RbLaTiO4 in I4mm, tetragonal | SevenNet-l3i5 (machine-learned potential) | lowest zone-center optical phonon frequency (negative if imaginary): -133.6 cm-1
HfZrTi2N4 in Pmmm, orthorhombic, +0.8% biaxial strain in the (010) plane | GGA-PBEsol | lowest zone-center optical phonon frequency (negative if imaginary): 100.1 cm-1
CaF2 in P42/mnm, tetragonal, +3.6% biaxial strain in the (001) plane, other dimensions held | GGA-PBE | lowest zone-center optical phonon frequency (negative if imaginary): 89.90 cm-1 | direction-averaged optical dielectric constant: 2.031 | polarization-averaged long-wavelength refractive index: 1.425 | birefringence Δn (n_e − n_o): 0.034; vs measured: CaF2 (Fm-3m): size of the birefringence = 0.0025 (evaporated film, from columnar microstructure, optic axis normal to film); unstrained CaF2 (fluorite): refractive index = 1.434 (single crystal, average index); unstrained CaF2 (fluorite, Fm-3m): electronic permittivity = 2.044 (200 K)
LiCuAl2 in P-3m1, trigonal | GGA-PBE | lowest zone-center optical phonon frequency (negative if imaginary): 149.7 cm-1
CrAl2B2 in Imm2, orthorhombic | PET-OMat-S (machine-learned potential) | lowest zone-center optical phonon frequency (negative if imaginary): 130.8 cm-1
half-Heusler NbFeSb, +2.25% shear strain between [001] and [110] | PET-OMat-S (machine-learned potential) | lowest zone-center optical phonon frequency (negative if imaginary): 201.8 cm-1
PbFBr in P4/nmm | GGA-PBEsol | lowest zone-center optical phonon frequency (negative if imaginary): 42.82 cm-1 | direction-averaged optical dielectric constant: 5.551 | polarization-averaged long-wavelength refractive index: 2.356
La4Se3S in Pm-3m, cubic | GGA-PBE | lowest zone-center optical phonon frequency (negative if imaginary): 66.92 cm-1
RbLaBi in I4/mmm, tetragonal | MACE-MPA-0 (machine-learned potential) | lowest zone-center optical phonon frequency (negative if imaginary): 45.60 cm-1
Sn6C5 in C2/m, monoclinic | PBE+D3 | lowest zone-center optical phonon frequency (negative if imaginary): 67.13 cm-1
h-MgO in P63/mmc, +0.75% uniaxial strain along [0001] | GGA-PBE | lowest zone-center optical phonon frequency (negative if imaginary): 285.5 cm-1 | direction-averaged optical dielectric constant: 2.983; vs measured: unstrained MgO (Fm-3m): electronic permittivity = 2.95 (square of refractive index)
YSn2Pb in P4/mmm, tetragonal | LDA | lowest zone-center optical phonon frequency (negative if imaginary): 66.50 cm-1
NbRu2Al in P4/mmm, tetragonal | LDA | lowest zone-center optical phonon frequency (negative if imaginary): 159.4 cm-1
YSc6N7 in R-3m, rhombohedral | PET-OMat-S (machine-learned potential) | lowest zone-center optical phonon frequency (negative if imaginary): 86.58 cm-1
In3PAs2 in I-4m2, tetragonal | PET-OMat-S (machine-learned potential) | lowest zone-center optical phonon frequency (negative if imaginary): 51.30 cm-1
LiHV2O6 in R3, on the lattice of LiHNb2O6 | GGA-PBE | lowest zone-center optical phonon frequency (negative if imaginary): -1507 cm-1
YGaAl4N6 in P3m1, trigonal | SevenNet-0 (machine-learned potential) | lowest zone-center optical phonon frequency (negative if imaginary): 42.94 cm-1
Sc3AlN4 in P-43m, cubic, +1.5% uniaxial strain along [110] | GGA-PBEsol | lowest zone-center optical phonon frequency (negative if imaginary): 217.2 cm-1
Mo2SeTe3 in P3m1, trigonal, -1% uniaxial strain along [0001] | rVV10 | lowest zone-center optical phonon frequency (negative if imaginary): 24.61 cm-1
GaCu2InO4 in P2/m, monoclinic | MACE-MPA-0 (machine-learned potential) | lowest zone-center optical phonon frequency (negative if imaginary): 78.86 cm-1
Fe3Sn in Pm-3m, cubic | PW91 | lowest zone-center optical phonon frequency (negative if imaginary): 117.8 cm-1
TaW in Cmmm, orthorhombic, +1.2% biaxial strain in the (001) plane | GGA-PBEsol | lowest zone-center optical phonon frequency (negative if imaginary): 143.8 cm-1
V2SeS in P-6m2, hexagonal | PET-MAD-S 1.6 (machine-learned potential) | lowest zone-center optical phonon frequency (negative if imaginary): 183.2 cm-1
NaGa4 in I4/mmm, -1.2% biaxial strain in the (001) plane | GGA-PBEsol | lowest zone-center optical phonon frequency (negative if imaginary): 61.38 cm-1
P, two-dimensional structure, +1.6% uniaxial strain along a shortest lattice vector | PET-OMat-S (machine-learned potential) | lowest zone-center optical phonon frequency (negative if imaginary): 126.6 cm-1
InGaN2 in Pmc21, orthorhombic, -1.5% uniaxial strain along [010] | GGA-PBEsol | lowest zone-center optical phonon frequency (negative if imaginary): 88.74 cm-1
ZrSi5N8 in Pm | PET-MAD-S 1.6 (machine-learned potential) | lowest zone-center optical phonon frequency (negative if imaginary): 77.40 cm-1
InGaAl2P4 in P3m1, trigonal, +3% biaxial strain in the (0001) plane | GFN1-xTB (tight binding) | lowest zone-center optical phonon frequency (negative if imaginary): 49.77 cm-1
Al4PSb3 in Pmm2, orthorhombic, -1% biaxial strain in the (001) plane | PET-OMat-S (machine-learned potential) | lowest zone-center optical phonon frequency (negative if imaginary): 58.48 cm-1
LiIn2Sn in Fm-3m, cubic | GGA-PBEsol | lowest zone-center optical phonon frequency (negative if imaginary): 77.10 cm-1
GaAlAsSb in R3m, -1% biaxial strain in the (0001) plane | GGA-PBE | lowest zone-center optical phonon frequency (negative if imaginary): 55.52 cm-1
Pd2V2GeSi3 in Pm, monoclinic | PET-OMat-S (machine-learned potential) | lowest zone-center optical phonon frequency (negative if imaginary): 120.8 cm-1